DFT results

diffusion of the O interstitial or interstitialcy along the (10-11) twin boundary in WC-type TaN by DFT (PBEsol) (remark: not checked against measurements) => point-defect segregation energy from bulk TaN (negative if exothermic) -3.23 eV